Calculated properties

We ran r²SCAN+DMFT at 600 K with a fixed double counting on Ti2Mn4Al3 (No. 164) and found that its change in resistivity ρ on lowering the assumed scattering rate from Γ to Γ/10 is 8 % and its electronic thermal conductivity κe in the paramagnetic state at 600 K from DMFT is 7.1 W/(m·K).

We ran G₀W₀@r²SCAN, with spin-orbit coupling where it matters, at 300 K on chalcopyrite BeSnAs2 and found that its DOS mass of electrons mde from G0W0 quasiparticle bands is 0.67 m0.